DFT (LDA) run on Hf4Nb (space group No. 164), pressure: 2 GPa finished: mean density of states in a window of roughly ±0.2 eV centred on EF = 0.917 states/eV per atom
DFT-PBE run on ZrCrN2 (space group No. 187) finished: mean density of states in a window of roughly ±0.2 eV centred on EF = 0.452 states/eV per atom, maximum site-projected spin moment = 2.089 Bohr magnetons
DFT-PBEsol run on Ba2HfTe4 (space group No. 139) (remark: doubtful) finished: mean density of states in a window of roughly ±0.2 eV centred on EF = 0.099 states/eV per atom
revTPSS run on LiAgB2 (space group No. 187), pressure: 6 GPa finished: mean density of states in a window of roughly ±0.2 eV centred on EF = 0.145 states/eV per atom
DFT-PBE run on rock-salt CeS (remark: doubtful) finished: mean density of states in a window of roughly ±0.2 eV centred on EF = 2.135 states/eV per atom
RPBE run on PtCoB2 (space group No. 119), biaxial ε∥ = +0.5%, (001) plane finished: mean density of states in a window of roughly ±0.2 eV centred on EF = 0.286 states/eV per atom, strain energy = 0.294 meV atom⁻¹, average in-plane stress (tensile positive) = 1.246 GPa
DFT-PBEsol run on Ge2Sn3 (space group No. 166) finished: mean density of states in a window of roughly ±0.2 eV centred on EF = 0.177 states/eV per atom
DFT (LDA) run on Ba2BiNbO6 (space group P4/mmm), at 6 GPa finished: mean density of states in a window of roughly ±0.2 eV centred on EF = 0.136 states/eV per atom